Simulation summary

Task: estimate the PET-OMat-S (machine-learned potential) result for UCo4Sn (No. 216) (uniaxial [111] strain of +0.5%).
Answer: atomic volume 14 Å^3/atom

Q: What does HSE06 give for EuCu2Ga2 (No. 129)?
A: The heat of formation is -0.3 eV atom⁻¹.

Q: What does PBEsol give for thortveitite-type indium disilicate (uniaxial [001] strain of +1.6%)?
A: The CBM effective mass is 0.35 m₀.

Task: estimate the PBEsol result for TaNb2WC4 (R3m) (R3m order with 10% unlike pairs).
Answer: heat of formation -0.4 eV atom⁻¹

Task: estimate the r2SCAN result for Fe7Cr6 (No. 166) (remark: doubtful).
Answer: electronic density of states near the Fermi level (within about 0.4 eV) 0.992 states/eV per atom, spin polarization near the Fermi level -0.62 % and maximum site-projected spin moment 2.234 μB

Q: What does HSE06@PBE give for Na4SrTe2F2 (No. 123) (at 1 GPa)?
A: The computed minimum direct band gap is 1.283 eV.

Task: estimate the GFN1-xTB (tight binding) result for SnSi4C3Ge2 (Imm2) (-1% biaxial strain in the (100) plane).
Answer: electronic density of states near the Fermi level (within about 0.2 eV) 0.155 states/eV per atom, strain energy 1.460 meV per atom and average in-plane stress (σ_xx + σ_yy)/2 (tensile > 0) -1.489 GPa

Task: estimate the PBEsol result for Mg2Pt5P2 (P4/mmm).
Answer: electronic density of states near the Fermi level (within about 0.2 eV) 0.210 states/eV per atom, arithmetic mean of the Voigt and Reuss shear moduli 57.41 GPa, Young's modulus (Voigt–Reuss–Hill average) 155.8 GPa, elastic stiffness c11 255.7 GPa, elastic stiffness c12 110.6 GPa and elastic stiffness c13 159.3 GPa

Task: estimate the PBEsol result for BaCa2CuSnSiO8 (P3).
Answer: computed VBM–CBM gap 0.0 eV

Q: What does PET-OMat-S (machine-learned potential) give for TiSn3S6Se2 (No. 5) (at 0.5 GPa)?
A: The atomic volume is 24 Å^3/atom.

Q: What does r2SCAN+D3(BJ) give for ZrPtS4 (No. 10) (uniaxial [001] strain of -1%)?
A: The CBM effective mass is 0.45 m₀.

Q: What does r2SCAN give for Mg4IrPtIn2 (No. 187)?
A: The computed VBM–CBM gap is 0.0 eV.